Calculated properties

Within GGA-PBEsol, tetragonal W5HfTa4 (space group P4/mmm, #123) (remark: without LO-TO splitting) is found to have an ω_max(Γ) of 192 1/cm.

monoclinic Cd4Se3Te (space group Cm, #8) was studied in vdW-DF-cx, where its theoretical VBM–CBM gap equals 0.5 eV.

Within MACE-MPA-0 (machine-learned potential), CsRb3Gd4O8 (space group R-3m) is found to have a c44 of 27.05 GPa, a Hill-averaged Poisson ratio of 0.265, a polycrystalline longitudinal sound velocity of 4.482 km s⁻¹, a v_t (polycrystal) of 2.534 km s⁻¹ and a Debye temperature derived from elastic moduli of 317.2 K.

orthorhombic GaInPSb (space group P2221, #17) was studied in optPBE-vdW, where its theoretical VBM–CBM gap equals 0.0 eV.

Within PBEsol+D3(BJ), Cu2B2S3Se (space group P1) (remark: doubtful: it includes the strain energy of another functional's geometry) is found to have a ΔE relative to the C2 ordered structure (50% unlike pairs) of 3.130 meV atom⁻¹.

orthorhombic CrTiZr2N4 (space group Imma, #74) was studied in GGA-PBEsol, where its magnetic moment per atom equals 0.2 Bohr magnetons per atom.

CH3SiNO (space group Pnma) (at 6 GPa) was studied in evGW0@r2SCAN, where its theoretical VBM–CBM gap equals 8.7 eV.

Within DD-RSH-CAM, triclinic C8H10ClN3O (space group P-1, #2) is found to have a theoretical VBM–CBM gap of 5.3 eV.

MoFe3 (space group Pm-3m) was studied in RPA@PBEsol (remark: doubtful: it includes the strain energy of another functional's geometry), where its heat of formation equals 0.2 eV atom⁻¹.

tetragonal Al3Cu6NbTi2 (space group P4/mmm, #123) (-1.5% biaxial strain in the (001) plane) was studied in GGA-PBEsol, where its atomic volume equals 13 Å3/atom.

Within MACE-MPA-0 (machine-learned potential), trigonal Ni4Co3PdGe4 (space group P3m1, #156) is found to have a VRH shear modulus G of 26.53 GPa, a polycrystalline Young's modulus (Hill) of 73.92 GPa, a c11 of 250.3 GPa, a c12 of 201.6 GPa, a c13 of 107.6 GPa and a c33 of 81.24 GPa.

Sc3InN4 (space group Pm-3m) (+2% biaxial strain in the (001) plane) was studied in GGA-PBEsol, where its ρ equals 5.335 g/cm^3, its mean nearest-neighbour (NN) spacing equals 2.234 Å, its minimum first-shell coordination distance d_min of N equals 2.234 Å, its maximum distance from N to its first-shell neighbors equals 2.307 Å and its strain along the (001) plane normal equals -1.221 %.

Within r2SCAN+D3(BJ), monoclinic C9H4IN3S2 (space group P21/c, #14) is found to have an atomic volume of 14 Å3/atom.

rhombohedral HfGa2MgO6 (space group R3, #146) was studied in GGA-PBEsol, where its atomic volume equals 10 Å3/atom.

Nb7Pt (space group I4/mmm) was studied in GGA-PBEsol, where its atomic volume equals 17 Å3/atom.

rhombohedral Zn7STe6 (space group R-3m, #166) was studied in PET-OMAD-S (machine-learned potential) (remark: without LO-TO splitting), where its ω_max(Γ) equals 188 1/cm.